Q: What does rev-vdW-DF2 give for MnTe2 (Cmce) (-0.8% biaxial strain in the (001) plane)?
A: The ΔE vs. the undeformed cell is 0.584 meV atom⁻¹ and the average in-plane stress (tensile positive) is -0.405 GPa.

Task: estimate the BLYP result for AgCd₂GaSe₄ (Cm, monoclinic) (-1% biaxial strain parallel to (010)).
Answer: ΔE vs. the undeformed cell 1.114 meV atom⁻¹ and average in-plane stress (tensile positive) -0.590 GPa

Task: estimate the PET-OMat-S (machine-learned potential) result for L12 VPd₃ (under uniaxial strain of +4.5% in the [001] direction).
Answer: ΔE vs. the undeformed cell 13.88 meV atom⁻¹ and uniaxial stress (tension positive) 6.671 GPa

Task: estimate the PBEsol result for h-WO₃ (P6/mmm, hexagonal) (applied [11̄00]–[0001] shear of +2.25%).
Answer: ΔE vs. the undeformed cell 1.425 meV atom⁻¹ and σ_shear 1.341 GPa

Q: What does SevenNet-0 (machine-learned potential) give for Ta₈Nb₂Pd (C2/m, monoclinic) (under uniaxial strain of +0.8% in the [010] direction)?
A: The ΔE vs. the undeformed cell is 0.226 meV atom⁻¹ and the uniaxial stress (tension positive) is 0.490 GPa.

Q: What does SevenNet-0 (machine-learned potential) give for CaB₄O₇ (Cmcm, orthorhombic) (+3.6% biaxial strain parallel to (001))?
A: The ΔE vs. the undeformed cell is 20.44 meV atom⁻¹ and the average in-plane stress (tensile positive) is 8.431 GPa.

Q: What does PET-MAD-S 1.6 (machine-learned potential) give for Nb₂SeS (Cm, monoclinic) (-1% biaxial strain parallel to (001))?
A: The ΔE vs. the undeformed cell is 2.777 meV atom⁻¹ and the average in-plane stress (tensile positive) is -2.587 GPa.

Task: estimate the PET-MAD-S 1.6 (machine-learned potential) result for Cd4Te3Se (P-43m) (+1.6% biaxial strain in the (001) plane, other dimensions held).
Answer: ΔE vs. the undeformed cell 4.381 meV atom⁻¹ and average in-plane stress (tensile positive) 1.266 GPa

Q: What does LDA give for Zr₂PtS₆ (P3̄1m, trigonal) (+1% biaxial strain parallel to (0001))?
A: The ΔE vs. the undeformed cell is 1.481 meV atom⁻¹ and the average in-plane stress (tensile positive) is 1.229 GPa.

Task: estimate the PET-OMAD-S (machine-learned potential) result for VNiGe (P6̄m2, hexagonal) (applied [0001]–[11̄00] shear of +3%).
Answer: ΔE vs. the undeformed cell 3.017 meV atom⁻¹ and σ_shear 2.590 GPa

Task: estimate the r2SCAN result for rhombohedral LaCoO₃ (-0.5% biaxial strain parallel to (0001)).
Answer: ΔE vs. the undeformed cell 0.729 meV atom⁻¹ and average in-plane stress (tensile positive) -1.863 GPa

Task: estimate the r2SCAN result for TiTaCu₅Pt (Pmm2, orthorhombic) ((001) plane strained biaxially by -3.6%, remaining dimensions unchanged) (remark: doubtful).
Answer: ΔE vs. the undeformed cell 45.44 meV atom⁻¹

Task: estimate the PET-OMat-S (machine-learned potential) result for Ba₃FeSn₂O₉ (P3̄m1, trigonal) (under uniaxial strain of -0.8% in the [112̄0] direction).
Answer: ΔE vs. the undeformed cell 0.542 meV atom⁻¹ and uniaxial stress (tension positive) -1.504 GPa

Q: What does EAM (force field) give for Mo₂Ag₃Co₃ (Amm2, orthorhombic) (under uniaxial strain of -3% in the [010] direction)?
A: The ΔE vs. the undeformed cell is 5.837 meV atom⁻¹ and the uniaxial stress (tension positive) is -4.251 GPa.

Task: estimate the PET-OMat-S (machine-learned potential) result for Ir₃Co₄ (R3m, rhombohedral) ([11̄00] axis strained by +2%, remaining dimensions unchanged).
Answer: ΔE vs. the undeformed cell 7.088 meV atom⁻¹ and uniaxial stress (tension positive) 8.607 GPa

Q: What does r2SCAN give for Ga₅AsSb₄ (I4̄, tetragonal) ((110) plane strained biaxially by +1.5%, remaining dimensions unchanged)?
A: The ΔE vs. the undeformed cell is 4.795 meV atom⁻¹ and the average in-plane stress (tensile positive) is 1.916 GPa.

Task: estimate the r2SCAN result for Hf₃PbO (Cmcm, orthorhombic) (-1% biaxial strain parallel to (010)) (remark: doubtful).
Answer: ΔE vs. the undeformed cell 2.238 meV atom⁻¹

Q: What does PET-OMAD-S (machine-learned potential) give for L12 Pt3Ag (Pm-3m) (-1% uniaxial strain along [110])?
A: The ΔE vs. the undeformed cell is 0.909 meV atom⁻¹ and the uniaxial stress (tension positive) is -1.982 GPa.

Task: estimate the GFN1-xTB (tight binding) result for Pb3CdSe4 (P4/mmm) (-1% biaxial strain in the (100) plane).
Answer: ΔE vs. the undeformed cell 1.902 meV atom⁻¹ and average in-plane stress (tensile positive) -1.181 GPa

Q: What does r2SCAN give for D024 TiPt₃ (P6₃/mmc, hexagonal) ((101̄0) plane strained biaxially by +1.5%, remaining dimensions unchanged) (remark: doubtful)?
A: The ΔE vs. the undeformed cell is 11.81 meV atom⁻¹.

Q: What does PET-OMat-S (machine-learned potential) give for WZ InP ((101̄0) plane strained biaxially by -2.4%, remaining dimensions unchanged)?
A: The ΔE vs. the undeformed cell is 13.84 meV atom⁻¹ and the average in-plane stress (tensile positive) is -3.697 GPa.

Task: estimate the PET-MAD-S 1.6 (machine-learned potential) result for KCN₅O₂ (Cc, monoclinic) (-0.5% biaxial strain parallel to (001)).
Answer: ΔE vs. the undeformed cell 0.016 meV atom⁻¹ and average in-plane stress (tensile positive) -0.072 GPa

Q: What does PET-OMAD-S (machine-learned potential) give for wurtzite-derived Zn₂PN₃ (+1% biaxial strain parallel to (001))?
A: The ΔE vs. the undeformed cell is 2.448 meV atom⁻¹ and the average in-plane stress (tensile positive) is 3.709 GPa.

Q: What does SevenNet-0 (machine-learned potential) give for ZrNbCN (Pmma, orthorhombic) ((001) plane strained biaxially by +1%, remaining dimensions unchanged)?
A: The ΔE vs. the undeformed cell is 4.503 meV atom⁻¹ and the average in-plane stress (tensile positive) is 5.947 GPa.

Q: What does rVV10 give for Si₂C₃ (Imma, orthorhombic) (+0.8% biaxial strain parallel to (010))?
A: The ΔE vs. the undeformed cell is 2.479 meV atom⁻¹ and the average in-plane stress (tensile positive) is 4.364 GPa.

Task: estimate the MEAM (force field) result for Ti (P6/mmm, hexagonal) (under uniaxial strain of +1% in the [0001] direction).
Answer: ΔE vs. the undeformed cell 0.457 meV atom⁻¹ and uniaxial stress (tension positive) 1.125 GPa

Task: estimate the rev-vdW-DF2 result for InAlSb₂ (R3m, rhombohedral) ((0001) plane strained biaxially by +2%, remaining dimensions unchanged).
Answer: ΔE vs. the undeformed cell 8.143 meV atom⁻¹ and average in-plane stress (tensile positive) 1.851 GPa

Task: estimate the PET-OMat-S (machine-learned potential) result for Co4NiCu5 (Cm) (+2.4% biaxial strain in the (100) plane, other dimensions held).
Answer: ΔE vs. the undeformed cell 14.29 meV atom⁻¹ and average in-plane stress (tensile positive) 7.963 GPa

Task: estimate the PET-OMat-S (machine-learned potential) result for TaNb2Co2Al7 (Cm) (-1.5% uniaxial strain along [010]).
Answer: ΔE vs. the undeformed cell 3.024 meV atom⁻¹ and uniaxial stress (tension positive) -4.359 GPa

Task: estimate the PET-MAD-S 1.6 (machine-learned potential) result for Cs₂PoI₆ (Fm3̄m, cubic) (+4.5% biaxial strain parallel to (110)).
Answer: ΔE vs. the undeformed cell 11.28 meV atom⁻¹ and average in-plane stress (tensile positive) 0.748 GPa

Q: What does PET-OMat-S (machine-learned potential) give for α-Mg₂C₃ ((001) plane strained biaxially by +2%, remaining dimensions unchanged)?
A: The ΔE vs. the undeformed cell is 7.374 meV atom⁻¹ and the average in-plane stress (tensile positive) is 4.472 GPa.

Q: What does MS1 give for PdSn₄ (Ccce, orthorhombic) (under uniaxial strain of +3% in the [100] direction) (remark: doubtful: the cell may not be fully relaxed)?
A: The ΔE vs. the undeformed cell is 6.140 meV atom⁻¹ and the uniaxial stress (tension positive) is 2.331 GPa.